formula, case, functional, remark, result
amorphous In-Ga-Zn-O (In:Ga:Zn = 1:3:6), "Ga atom (bonded to 4 O; 3.99 Å from the defect) at interstitial H (charge -1; as H on metal; nearest metals Ga at 1.6 Å, In at 2.4 Å, Zn at 2.9 Å, Ga at 2.9 Å and Ga at 3.0 Å)", HSE06 on r2SCAN geometries, such values missed their lab check; a learned potential made the glass; usually not the lowest form at this charge, nuclear quadrupole coupling constant C_Q of ⁷¹Ga 10.3 MHz
amorphous In-Ga oxide (In:Ga = 3:1), "Ga atom (neighbours O at 1.79, 1.86 and 1.87 Å; H at 1.61 Å; nearest metal In at 2.99 Å; 1.61 Å from the defect) at an O vacancy holding two H (charge +2; as one H on metal and a hydroxyl; the missing O was bonded to 1 In and 2 Ga; nearest metals In at 1.8 Å, Ga at 1.8 Å, Ga at 2.7 Å, Ga at 2.9 Å and Ga at 3.5 Å)", r2SCAN, such values missed their lab check; a learned potential made the glass, nuclear quadrupole coupling constant C_Q of ⁷¹Ga -15.7 MHz; EFG asymmetry parameter η 0.50
amorphous InGaZnO4, "Ga atom (bonded to 4 O; 2.77 Å from the defect) at interstitial H (charge +1; as a hydroxyl; nearest metals In at 2.5 Å, In at 2.7 Å, In at 2.7 Å, Ga at 2.7 Å and Ga at 2.8 Å)", LAK on r2SCAN geometries, such values missed their lab check; a learned potential made the glass, nuclear quadrupole coupling constant C_Q of ⁷¹Ga -11.6 MHz
non-crystalline Ga2O3, "Ga atom (bonded to 4 O; 3.82 Å from the defect) at an O vacancy holding one H (charge +1; as H on metal; the missing O was bonded to 4 Ga; nearest metals Ga at 1.8 Å, Ga at 2.1 Å, Ga at 2.2 Å, Ga at 2.3 Å and Ga at 3.4 Å)", LAK on r2SCAN geometries, such values missed their lab check; a learned potential made the glass, nuclear quadrupole coupling constant C_Q of ⁷¹Ga 23.9 MHz
amorphous In-Ga oxide (In:Ga = 1:5), "Ga atom (bonded to 4 O; 2.63 Å from the defect) at an O vacancy holding two H (charge +2; as one H on metal and a hydroxyl; the missing O was bonded to 3 Ga; nearest metals Ga at 2.0 Å, Ga at 2.2 Å, Ga at 2.6 Å, Ga at 3.2 Å and Ga at 3.4 Å)", r2SCAN, such values missed their lab check; a learned potential made the glass, nuclear quadrupole coupling constant C_Q of ⁷¹Ga 14.2 MHz; EFG asymmetry parameter η 0.79
amorphous In-Ga-Zn-O (In:Ga:Zn = 4:2:3), "Ga atom (bonded to 4 O; 3.92 Å from the defect) at an O vacancy (charge 0; the missing O was bonded to 3 In; nearest metals In at 1.6 Å, In at 2.0 Å, In at 2.2 Å, Ga at 3.0 Å and Zn at 3.2 Å)", LAK on r2SCAN geometries, such values missed their lab check; a learned potential made the glass, nuclear quadrupole coupling constant C_Q of ⁷¹Ga 22.7 MHz
amorphous In-Ga-Zn-O (In:Ga:Zn = 3:1:2), "Ga atom (bonded to 5 O; 3.88 Å from the defect) at interstitial H (charge +1; as a hydroxyl; nearest metals Zn at 2.4 Å, In at 2.7 Å, In at 2.7 Å, In at 2.7 Å and Ga at 3.4 Å)", r2SCAN, such values missed their lab check; a learned potential made the glass, nuclear quadrupole coupling constant C_Q of ⁷¹Ga -14.9 MHz; EFG asymmetry parameter η 0.74
amorphous In-Ga-Zn-O (In:Ga:Zn = 1:2:1), "Ga atom (neighbours O at 1.84, 1.86, 1.97 and 2.06 Å; H at 1.66 Å; nearest metal In at 3.20 Å; 1.66 Å from the defect) at an O vacancy holding one H (charge -1; as H on metal; the missing O was bonded to 1 In, 2 Ga and 1 Zn; nearest metals Ga at 1.8 Å, In at 2.0 Å, In at 2.2 Å, Zn at 2.5 Å and In at 3.2 Å)", HSE06 on r2SCAN geometries, "such values missed their lab check; a learned potential made the glass; the structure isn't a minimum in HSE06; metals trap two of the electrons, and in HSE06 such forms are almost never as stable as charge +1; the sign means little, as η is near 1", nuclear quadrupole coupling constant C_Q of ⁷¹Ga 19.8 MHz; EFG asymmetry parameter η 0.92